diffusion of the O vacancy along the Σ5 (310)[001] symmetric tilt grain boundary in rock-salt MgO, charge 0 by DD-PBE0 (remark: the same calculation in r2SCAN missed its lab check; not relaxed in its magnetic state) → segregation energy relative to the same defect in bulk MgO (negative = favourable) -0.61 eV
gas-phase dissociative ionization e⁻ + Mn(OH)(hfac) → Mn(hfac)⁺ + OH + 2 e⁻, hfac: hexafluoroacetylacetonato by ωB97M-V//ωB97X-D3(BJ) (remark: not checked against measurements) → thermochemical reaction threshold ΔE(0 K) 11.38 eV
α-cristobalite SiO2(101) with a single-silanol surface concentration of 4.9 × 10¹⁴ cm⁻², reaction O-Si(NMe2)3* + NH3 → O-Si(NH2)(NMe2)2* + HNMe2 (co-reactant's ligand exchange; following O-H* + Si(NMe2)4 → O-Si(NMe2)3* + HNMe2; the grafted Si is bonded to one O of the surface), 1.63 nm² cell by HSE06-D3(BJ)//r2SCAN+rVV10 → E_LUMO of the reacted slab vs. vacuum (any gas-phase product removed) -0.82 eV
reaction Rh(MeCp)(chd)* → Rh(MeCp)* + chd* on Rh(211) precovered with 7.9 NH per nm², 1.78 nm² cell, chd: 1,3-cyclohexadiene by rev-vdW-DF2 (remark: DFT didn't follow the whole path) → Rh–C distance in the transition state, breaking bond 2.88 Å, ν‡ (magnitude of the imaginary frequency, fixed slab) 77 1/cm, q_Bader(ads) at the TS 0.05 e, ZPVE correction to the forward barrier height -0.07 eV
GaAs (gallium monoarsenide), tellurium on the arsenic site adjacent to a gallium vacancy (Te_{As}–V_{Ga}), net spin 2 μB at charge 0 and 1 μB at charge -1 by HSE06 (remark: such values missed their lab check) → effective harmonic phonon energy of the q = 0 potential energy curve in the 0/-1 configuration coordinate diagram 10 meV, Franck–Condon shift dFC in charge state -1, from the geometry of charge state 0 0.18 eV, HR factor, q = -1, starting at the q = 0 geometry 13, effective harmonic phonon energy of the q = -1 potential energy curve in the 0/-1 configuration coordinate diagram 13 meV, FWHM at 0 K of the luminescence from electron capture by a centre of charge 0 0.12 eV
the aqueous cleavage of the Si-Si bond of SiH(SiH3)F-SiH3 (a cluster model of silicon) by water (helped by H3PO4), 3 further explicit waters, etchant at 1 mol/L, associative path by PBE0-D3(BJ)/SMD//B3LYP-D4 (remark: this method missed its lab check) → Gibbs energy of activation at 25 °C taken as the largest increase from the reactants or any preceding minimum 102.6 kJ/mol, log10 of the Eyring rate constant per bond (s⁻¹) at 25 °C and 1 M etchant -5.2
HfN [Fm-3m], In migration by the vacancy mechanism, on N's site, paired with a vacancy of N by optB86b-vdW on r2SCAN geometries (remark: the same calculation in r2SCAN missed its lab check) → activation energy of diffusion at a fixed vacancy concentration 2.90 eV
Si(100)-(2×1) slab fully F-capped at the dimers, one F per dimer atom, etch step Br(g) → Br (on its neighbour Si), with the surface's Si-Si parted (the first reaction of Br• near the Si-Si dimer bond of (*Si)2(*SiF)SiF), 1.18 nm² cell by RPBE//r2SCAN+rVV10 (remark: r2SCAN+rVV10 missed its lab check on barriers; a barrierless path may exist; a lower path may exist; another bond may react more easily; its electronic state is in doubt; other bonds change too; semilocal DFT tends to lower or remove radicals' barriers; the etchant has already bound at the start; the path was followed in a higher electronic state; the saddle covers only part of the step; the saddle may be that of another motion) → barrier height for the reverse reaction 0.15 eV
Pb2ZrTiO6 (lead zirconate titanate 50/50) [R3m, rhombohedral], interstitial cobalt (Co_{i}), with the pure elements as reservoirs by HSE06 (remark: a lower state may be missing; a hybrid suits this metal reservoir poorly; not checked against measurements) → ΔEf(q = -1) with the Fermi energy at the VBM 5.50 eV
insertion reaction MoO2Cl2 + SiHCl → MoO2(SiHCl2)Cl in the gas phase by ωB97X-D3(BJ) → reacting Mo-Cl bond length in reactant 1 2.24 Å, Mayer bond order (MBO) of the reactive Mo–Cl bond in the first reactant 1.00, Hirshfeld charge of Mo in the first reactant 0.89 e
reaction Co(acac)2* → Co(acac)* + acac* on Si-terminated CoSi2(111) precovered with 6.1 Co per nm², 1.49 nm² cell, acac: acetylacetonate by harmonic transition-state theory on RPBE//rev-vdW-DF2 (remark: the barrier may be too high, as the path starts above the reactants' lowest state; may be too fast, as any rise to the separated fragments isn't counted) → log10 of the forward rate constant in s⁻¹ at 200 °C 7.9, log10 of the forward rate constant in s⁻¹ at 300 °C 9.0, log10 of the forward rate constant in s⁻¹ at 400 °C 9.8, log10 of the reaction probability per incident gas molecule at 300 °C -8.8
the reactant complex of the gas-phase protolysis Co(tmeda)Cl2 + HN(CH3)2 → Co(N(CH3)2)(tmeda)Cl + HCl, quartet; tmeda: tetramethylethylenediamine by ωB97X-D3(BJ) → entropy difference ΔS vs. free reactants (298 K, 1 bar) -181.7 J/(mol K), total Hirshfeld charge of the reactant 1 fragment -0.16 e, total spin population on the atoms of the first reactant 2.93
the aqueous equilibrium [Sn(C6H4O2)(OH)2(H2O)2] + C6H6O2 ⇌ [Sn(C6H4O2)2(H2O)2] + 2 H2O, ligand, in any protonation state: catecholate by PBE0-D3(BJ)/SMD//B3LYP-D4 with 12 explicit outer waters (remark: not checked against measurements, and ωB97M-V/SMD's mean absolute error on binding constants is 2.5 log units) → log10(Keq) at T = 25 °C 2.0
the reaction Al(CH3)2Cl* → Al(CH3)2* + Cl* on Al/Sc-terminated Al3Sc(111) precovered with 2.5 acac per nm², 2.03 nm² cell, acac: acetylacetonate by optB88-vdW//rev-vdW-DF2 (remark: the same calculation in rev-vdW-DF2 missed its lab check on clean surfaces' barriers; the barrier may be too high, as the path starts above the reactants' lowest state) → activation energy (Ea) relative to the adsorbed reactant state 0.79 eV, transition-state level on the energy profile, with the gas-phase reactant as zero -0.69 eV
bare Ir(111), C atom (bonded to 3 H and Al; C-Al 1.94 Å) of intact adsorbed AlHMe2, coverage 0.98 per nm² by r2SCAN+rVV10 (remark: at best metastable, as a reacted form is lower) → shortest C–H bond length 1.09 Å, maximum bond distance r_max(C–H) 1.10 Å, height h above the top non-H atom of the adsorbate-free slab 3.7 Å
AlN(0001) with every top Al capped, three quarters by OH and one quarter by H2O, recoil ejection of H from the surface, kick along the outward normal to the H atom, which has 1 H-O bond to the surface and is outermost, 1.00 nm² cell at 0 K by r2SCAN molecular dynamics (remark: not checked against measurements) → threshold recoil energy Eth 6.04 eV, threshold recoil energy normalized to the frozen-atom removal energy 1.13
Si0.5Ge0.5(100), with OH on each dimer's Si and H on its Ge, on alternate sides of the row, band of the skeletal bend at Hf bonded to three N and O (mixed with the torsion of CH3 bonded to N; skeletal bend at N bonded to two C and Hf; one mode per cell) at the reacting site after the step O-H* + Hf(NMe2)4 → O-Hf(NMe2)3* + HNMe2, 1.2 nm² cell by r2SCAN+rVV10 (remark: one random arrangement of the alloy; the product may have lower forms) → fraction of the band's vibrational character from the assigned motion 30 %
bilayer of GaSe-type GaInS2 (S-In-Ga-S from the bottom) on SnS2 sliding from AbC AccA to AbC BaaB stacking, sites lettered from the bottom, anions in capitals, strained to a common lattice by optB86b-vdW (remark: not checked against measurements; this method probably binds layers somewhat too strongly) → interlayer binding energy (in AbC AccA stacking) 19.59 meV/Å², sliding barrier out of AbC AccA stacking 19.26 meV per unit cell, sliding barrier normalized by interface area, starting from AbC AccA stacking 1.628 meV Å⁻², ΔEs per unit cell, starting from AbC BaaB stacking 12.02 meV per unit cell
amorphous In-Zn oxide (In:Zn = 1:2), H atom (of a hydroxyl; nearest O at 0.978 and 1.82 Å; its O has In at 2.12 Å (which has 6 O), In at 2.14 Å (6 O)) at interstitial H (charge +1; as a hydroxyl; nearest metals Zn at 2.3 Å, In at 2.5 Å, In at 2.6 Å, In at 2.8 Å and In at 2.9 Å) by LAK on r2SCAN geometries (remark: such values missed their lab check, which had only other elements; a learned potential made the glass) → C_Q (e²qQ/h) of ²H 0.248 MHz, asymmetry parameter η of the electric field gradient tensor 0.07
V_O–2F complex near the a-Al2O3/monolayer MoS2 interface, 1.5 Å into the amorphous Al2O3 from interface 1 by HSE06+D3(BJ) (remark: one site in one model; includes a wider rearrangement of the stack; a lower structure may be missing; not checked against measurements) → binding energy (positive if bound) relative to 2 separate atoms of interstitial F 5.2 Å into the amorphous Al2O3 (Fermi level at the VBM of monolayer MoS2) 0.96 eV, binding energy (positive if bound) relative to 2 separate atoms of interstitial F 5.2 Å into the amorphous Al2O3 (Fermi level at mid-gap of monolayer MoS2) 0.96 eV, binding energy (positive if bound) relative to 2 separate atoms of interstitial F 5.2 Å into the amorphous Al2O3 (Fermi level at the CBM of monolayer MoS2) 0.96 eV
GaAlSb2 [P-4m2], interstitial Zn, an ordered alloy by DD-RSH-CAM → shortest Zn–Ga bond length, q = +1 2.75 Å, shortest Zn–Al bond length, q = 0 2.70 Å
Ti2N (dititanium nitride) [P42/mnm, tetragonal], Ar_{i} diffusion by r2SCAN (remark: not checked against measurements; in at least one functional the barrier is too small to resolve) → migration barrier for 3D diffusion without ZPE correction 2.55 eV, zero-point-corrected energy barrier to three-dimensional migration 2.54 eV
ZrSi2 (zirconium disilicide) [Cmcm, orthorhombic], vacancy-assisted magnesium migration, on Si's site, paired with a vacancy of Si, axes c < a < b by optB86b-vdW on r2SCAN geometries (remark: the same calculation in r2SCAN missed its lab check) → activation energy of diffusion at a fixed vacancy concentration 1.15 eV
an extra Pt atom in amorphous Si2N2O, charge -1, mean over cells' lowest sites by r2SCAN (remark: a learned potential made the glass) → q_Bader(Pt) -0.78 e, total magnetic moment 1 Bohr magnetons